LAK with a full core hole on r2SCAN geometries predicts that an O atom (neighbours Ga at 1.81 Å (which has 4 O), Zn at 2.04 Å (4 O), In at 2.13 Å (5 O)) in amorphous InGaZnO_x (In/Ga/Zn molar ratio 1/1/2) (no defects, quench #2, broadening = 1 eV, energy calibrated to expt. ZnO peak) (remark: not checked against measurements; a learned potential made the glass) has an O K-edge absorption cross section at the 1st of 3 peaks of 0.82 Mb, an O K-edge absorption cross section at the 2nd of 3 peaks of 0.89 Mb and a σ_abs at the 3rd of 3 O K-edge peaks of 0.39 Mb. rev-vdW-DF2//r2SCAN+rVV10 predicts that the reaction N-H* + Ta(NtBu)(NMe2)3 → N-Ta(NtBu)(NMe2)2* + HNMe2 (Ta(NtBu)(NMe2)3 = (tert-butylimido)tris(dimethylamido)tantalum) on a-Si3N4 with 4.3 NH2/nm² and 4.3 NH/nm² (in-plane cell area 1.16 nm²) (remark: not checked against measurements; its edge-sharing tetrahedra may be unusually reactive; one patch of a glass that a learned potential made; the slab has a lower form) has a ΔE_rxn (separated reactants → adsorbed products) of -1.17 eV, a ΔE_rxn (separated reactants → separated products) of -0.69 eV and a desorption energy of the gaseous by-product of 0.48 eV. PBEsol on r2SCAN+rVV10 geometries gives Zr_Hf at the 180° domain wall on (100) in polar orthorhombic Hf0.5Zr0.5O2 (space group Pca2_1) (tetragonal pattern preserved, polar layers aligned, layered cation ordering alternating along c, charge state 0, defect at (0, 0, 0) in the nonpolar parent cell, one defect per 51 Å² of wall area, wall motion with O remaining inside its cation tetrahedron) (remark: not checked against measurements; the fixed cell favours places midway through a step; depends on the cell's width) an activation energy for the domain wall to step through the defect (easier direction) of 0.245 eV, a migration barrier for the domain-wall step through the defect, harder direction of 0.245 eV, an overall activation energy for the domain wall to cross the defect, easier direction of 0.301 eV and an overall migration barrier of the domain wall past the defect in the harder direction of 0.301 eV. LAK on r2SCAN geometries predicts that an In atom (with a share of the trapped electrons; neighbours O at 2.13, 2.20, 2.29 and 2.33 Å; nearest metal Zn at 2.66 Å; 1.62 Å from the defect) at an O vacancy (charge 0; the missing O was bonded to 1 In, 2 Ga and 1 Zn; nearest metals In at 1.6 Å, Zn at 2.0 Å, Ga at 2.3 Å, Ga at 2.5 Å and Ga at 2.8 Å) in glassy InGaZnO4 (remark: such values missed their lab check, which had only other elements; a learned potential made the glass) has a C_Q(¹¹⁵In) of -149 MHz and an EFG tensor asymmetry of 0.44. harmonic transition-state theory on rev-vdW-DF2 predicts that the reaction NiCp2* → Ni(Cp)* + (Cp)* on Ni/Si-terminated NiSi(111) (remark: this method missed its lab check on barriers; the saddle has no imaginary mode on a rigid slab; the saddle is mainly another motion than the bond's breaking) has a log10 k_f(200 °C) in s⁻¹ of -0.7, a log10 k_f(300 °C) in s⁻¹ of 1.7, a log10 k_f(400 °C) in s⁻¹ of 3.4, a 300 °C reverse rate constant per site at unit coverages, log10(k/s⁻¹) of -21.0 and a log10 of the reactive sticking probability at 300 °C of -1.0. rev-vdW-DF2 gives an ordered monolayer of the alcohol C18H38O (R-OH → RO* + H*, R = octadecyl, H* on a surface anion) on unmodified HfO2(001) in the monoclinic phase (1-molecule cell, 3.79 molecules/nm²) (remark: not checked against measurements) a grafting energy per molecule from the vapour onto the ungrafted surface (favourable when negative) of -3.56 eV and an energy change per unit area on reaction of the gas with the uncoated surface (negative if energy is released) of -13.5 eV/nm². HSE06-D3//r2SCAN+rVV10 gives pyrrole adsorbed on amorphous SiO2 with 4.1 OH per nm² (non-dissociative adsorption, θ = 0.69 nm⁻²) (remark: the same calculation in r2SCAN+rVV10 missed its lab check; one small patch, and a learned potential made the glass; the surface is metastable, as it has a lower form) an adsorption energy, defined as E(adsorbate/surface) − E(surface) − E(free adsorbate) of -0.83 eV. r2SCAN gives antipolar orthorhombic (Pbca) HfO2 with Al on 12.5% of the cation sites and compensating vacancies on 3.12% of the O sites, with the dopants clustered on neighbouring sites (Hf28Al4O62 supercell, zero stress) (remark: not checked against measurements) a minimum pseudocubic lattice parameter of 4.964 Å, a b_pc (a_pc ≤ b_pc ≤ c_pc) of 4.998 Å and a long-axis lattice parameter of the pseudocubic cell of 5.196 Å. ωB97M-V on a saddle from the learned potential OrbMol-v2 gives the gas-phase reaction RuO4 + Si(OH)3(Si(OH)3) → RuO2(OSi(OH)3)2 (second reactant: a molecular model of an oxygen vacancy, which is an Si-Si bond; surface modeled: silica) (remark: not checked against measurements; DFT didn't confirm this saddle) a singlet TS electronic energy with respect to the isolated reactants of 2.1 kJ/mol. ωB97X-D3(BJ) gives gaseous MoO2(SiCl3)F (remark: a species has a lower, rearranged form) a μ of 0.89 D. r2SCAN+rVV10//rev-vdW-DF2 gives D8m V5Si3 a heat of formation at 298 K from harmonic phonons of -0.634 eV/atom. r2SCAN gives RuAl (CsCl structure) Σ3 (111)[1-10] STGB containing Ni substituted for Ru (with 6.49 solute atoms per square nanometre) (remark: the solute's site lies off the boundary plane) a nearest-neighbor Ni-Ru distance (shortest) of 2.30 Å, a nearest-neighbor Ni-Al distance (shortest) of 2.43 Å, a Bader charge of the Ni solute of -1.22 e and an increase in normal expansion over the pure, solute-free grain boundary of -0.18 Å. ωB97M-V//ωB97X-D3(BJ) predicts that gaseous PO(OMe) (name: methoxooxophosphorus) has a P 3p contribution to the orbital occupied by the extra electron at the optimized anion geometry of 66 %, an O 2p contribution to the orbital occupied by the extra electron at the optimized anion geometry of 25 %, an added-electron orbital character not attributable to occupied free-atom shells (geometry-optimized anion) of 8 % and an rms radius of the anion orbital holding the extra electron after geometry relaxation of 1.9 Å. harmonic transition-state theory on rev-vdW-DF2 predicts that MoO(NH)(OH)* → Mo(NH)(OH)* + O* on the Mo/N-terminated β-Mo2N(001) surface (remark: this method missed its lab check on barriers) has a log10 k_f(200 °C) in s⁻¹ of 3.5, a log10 k_f(300 °C) in s⁻¹ of 5.2, a log10 k_f(400 °C) in s⁻¹ of 6.3 and a 300 °C reverse rate constant per site at unit coverages, log10(k/s⁻¹) of 6.6. transition-state theory on r2SCAN+rVV10 gives the reaction O-H* + Ru(tmm)(CO)3 → O-Ru(CO)3(tmm·H)* (Ru(tmm)(CO)3 = tricarbonyl(trimethylenemethane)ruthenium) at a full inhibitor layer of aniline (bound by aniline + OH* → C6H6N* + H2O; 2.3 per nm²) on hydroxylated monoclinic ZrO2(-111) with 4.5 bridging OH nm⁻² (1.33 nm² surface unit cell, gas-phase pressure of 10 Pa) (remark: not checked against measurements; from a constrained structure, not a true saddle; the true top may be higher; with estimated vibrations) a log10 A (s⁻¹), reaction from the adsorbed state, 250 °C of 13.1 and a log k (base 10, k in s⁻¹) for the surface reaction from the adsorbed state at 250 °C of -4.7. ωB97M-V//ωB97X-D3(BJ) gives NH3 neutral loss (CuCl(NH3)⁻ → CuCl⁻, gas phase) (remark: not checked against measurements) a 0 K dissociation energy of 0.66 eV. PBE0-D3(BJ) predicts that the gas-phase reaction AgCl(C2H4) → AgCl + C2H4 (remark: not checked against measurements) has a bond dissociation enthalpy at 298 K of 114.1 kJ/mol and an entropy change of the reaction at 298 K and 1 bar of 139 J/(mol K). HSE06 predicts that a Ga vacancy with added 3 H near the interface of amorphous Al2O3 on amorphous InGaZnO4 (0.4 Å from interface 1 on the amorphous InGaZnO4 side) (remark: one site in one model; this method missed its lab check) has a one third of the trace of the 17O hyperfine tensor A, atom with the most spin, charge state +1 of -77.2 MHz. r2SCAN gives an O vacancy with one extra F atom near the interface between (001)-oriented bixbyite In2O3 and an amorphous Al2O3 overlayer (5.2 Å from interface 1 on the amorphous Al2O3 side) (remark: one site in one model; shallow levels aren't counted; includes a wider rearrangement of the stack) an energetically favoured charge state throughout the energy gap of In2O3 in the bixbyite structure of 1 e. r2SCAN+rVV10 predicts that Sn-doped t-Hf0.5Zr0.5O2 (P42/nmc, 6.25% Sn on cation sites) (in-plane cell vectors of the polar phase's (111) plane scaled by 0% biaxial strain, own orientation of lowest energy, one special quasi-random Hf15Zr15Sn2O64 cell) has an O effective coordination number of 3.2 and an average bond length of O of 2.135 Å. PBEsol on rescaled r2SCAN geometries gives C bound to the Au vacancy in AuAl2 [#225] (remark: not checked against measurements) a log₁₀ c_v for 50% C trapping at 100 °C (c_v in vacancies per host atom) of -35.6, a log₁₀ c_v for 50% C trapping at 400 °C (c_v in vacancies per host atom) of -20.5 and a log₁₀ c_v for 50% C trapping at 800 °C (c_v in vacancies per host atom) of -13.5. CCSD(T)//ωB97X-D3(BJ) gives gaseous CCl (name: chloromethylidyne radical) an adiabatic ionization energy of 8.79 eV and an electron affinity E(optimized neutral) − E(optimized anion) of 1.16 eV. ωB97M-V/SMD//B3LYP-D4 gives the oxidation of the Ge–Si bond in the SiGe cluster model GeH2(SiH3)-SiH3 by H2O2 in aqueous solution (stepwise oxidation mechanism, 3 additional explicit waters, etchant concentration 1 mol/L) (remark: this method missed its lab check) a reactant complex (RC) electronic energy relative to infinitely separated reactants of -20.1 kJ/mol, an electronic energy ΔE of transition state 1 (2 hydrogen transfers and Si–O bond formation) referenced to the free reactants of 51.7 kJ/mol, an electronic energy of the intermediate relative to the separated reactants (with the bond whole) of 50.4 kJ/mol, an electronic energy of the second transition state relative to the separated reactants (Ge-O forms, Ge-Si breaks, O-O breaks and 2 H transfers) of 80.0 kJ/mol and a ΔE_elec of the product complex vs. separated reactants of -450.9 kJ/mol. a collision-limit estimate on ωB97M-V//PBE0-D3(BJ) predicts that the gas-phase reaction TiCl(NH2)3 → TiCl(NH2)2 + NH2 (remark: not checked against measurements) has a log10 k_∞ (s⁻¹), upper bound, 200 °C of -18.2, a log10 k_∞ (s⁻¹), upper bound, 300 °C of -11.8 and a log10 k_∞ (s⁻¹), upper bound, 400 °C of -7.3.